LDA gives S3 Se1 Ta1 W1 (P3m1) (remark: doubtful) an electronic density of states near the Fermi level (within about 0.4 eV) of 0.347 states/eV per atom.
revPBE predicts that the (1 0 0) surface of Bi2 In5 P3 (I-4m2) (8.8 Å thin film) (remark: doubtful: it includes the strain energy of another functional's geometry) has a surface energy per unit area of 0.3 J/m2.
PW91 gives the (0 0 1) surface of galena (lead monosulfide) (8.8 Å thin film) a calculated minimum vertical band gap of 0.934 eV. Measurements on bulk PbS (rocksalt, Fm-3m) find a smallest direct gap of 0.41 eV (300 K, direct).
rev-vdW-DF2 predicts that an atomically thin sheet of HfVTe<sub>4</sub> (hafnium vanadium telluride) (P2/m) (2L) has a magnetization M of 0.2 Bohr magnetons per atom.
PBE+D3(BJ) gives TaWS<sub>4</sub> (tantalum tungsten sulfide) (P-6m2) (+1% biaxial strain in the (0001) plane) a cell parameter a of 3.260 angstrom and a unit-cell edge length c of 12.00 angstrom.
LDA predicts that a thin (100)-oriented layer of gallium sesquioxide (approximately 12 Å thick, with In on the outermost Ga sites) has a calculated band-gap energy of 2.2 eV.
r²SCAN gives the (11-20) surface of ordered CaCl<sub>1.5</sub>Br<sub>0.5</sub> (P-6m2) (7.1 Å thin film) a surface energy per unit area of 0.1 J/m2.
PBE predicts that a V<sub>N</sub>[0] center (next to 6 Sc) in ordered Sc<sub>0.75</sub>Al<sub>0.25</sub>N (Pm-3m) (supercell of 32 atoms) has a mean outward displacement of first-shell atoms from the defect site of 0.060 angstrom and a largest host-atom relaxation distance of 0.060 angstrom.